We ran r²SCAN+rVV10 with HSE06 band edges on cubic MgAg(111) on a rhombohedral NaYS2(0001) substrate (remark: this method failed a lab check: a barrier's change between two metals on one substrate) and found that its n-type Schottky barrier is 0.65 eV and its p-type Schottky barrier is 2.53 eV. When the GaAs(110)–ScZn12 interface is calculated with r²SCAN with HSE06 band edges (remark: this method failed its lab check), the n-type Schottky barrier is 0.52 eV and the p-type Schottky barrier is 0.71 eV. When tetragonal ZrH2(101) on a cubic KMgF3(100) substrate is calculated with r²SCAN+rVV10 with HSE06 band edges (remark: this method failed a lab check: a barrier's change between two metals on one substrate), the n-type Schottky barrier is 3.18 eV and the p-type Schottky barrier is 6.62 eV. When Fm-3m Pd(110) on Cmc21 HfGeTe4(010) is calculated with r²SCAN+rVV10 with HSE06 band edges (remark: this method failed a lab check: a barrier's change between two metals on one substrate), the n-type Schottky barrier is 0.33 eV and the p-type Schottky barrier is 0.32 eV. When the Ga2AsP(110)–Ni2B interface is calculated with r²SCAN with HSE06 band edges (remark: this method failed its lab check), the n-type Schottky barrier is 1.02 eV and the p-type Schottky barrier is 0.78 eV. We ran r²SCAN+rVV10 with HSE06 band edges on tetragonal TiAl3(001) on an orthorhombic BaCu2Se2(100) substrate (remark: this method failed a lab check: a barrier's change between two metals on one substrate) and found that its n-type Schottky barrier is 0.79 eV and its p-type Schottky barrier is 0.90 eV. When Sb(0001) on PbF2(111) (fluorite structure) is calculated with r²SCAN+rVV10 with HSE06 band edges, the n-type Schottky barrier is 2.19 eV. When orthorhombic Co2Si(001) on an α-AlAsO4(01-12) substrate is calculated with r²SCAN+rVV10 with HSE06 band edges (remark: this method failed a lab check: a barrier's change between two metals on one substrate), the n-type Schottky barrier is 1.59 eV and the p-type Schottky barrier is 4.65 eV.